YPt₂Cu₇Au₃ (013) surface in Imm2, #44
functional: r²SCAN
E_surf: 1.47 J/m²

Ba₁₀V₆O₂₅ (10-12) surface in P-6, #174
functional: r²SCAN+rVV10
E_surf: 0.74 J/m²